1. tetragonal ZnSnP2 (110) on zinc-blende BeTe (110): r²SCAN+rVV10 with HSE06 band edges E_v(film) - E_v(substrate) -0.0843 eV, E_c(film) - E_c(substrate) -0.751 eV
2. orthorhombic LaGaO3 (001) on cubic Si (110): r²SCAN+rVV10 with HSE06 band edges E_v(film) - E_v(substrate) -4.14 eV, E_c(film) - E_c(substrate) 0.246 eV